Calculated properties

DFT-HSE06 run on ZrMgN₂, thin film exposing the (001) face, thickness ≈ 11 Å, indexed as {11-20} in the underlying hexagonal cell, Cu substituted for the outermost Mg (remark: doubtful) finished: WF = 3.28 eV
HSEsol run on Ag3CuIn3 (P63/mmc), (10-10) surface, 14.4 Å film finished: WF = 4.14 eV
DFT-PBEsol run on CoHfSi₂ (No. 63), (001) surface, 7.8 Å thin film finished: WF = 4.41 eV
DFT-HSE06 run on SrCaPtAu (F-43m), (110) surface, 7.6 Å film finished: WF = 2.78 eV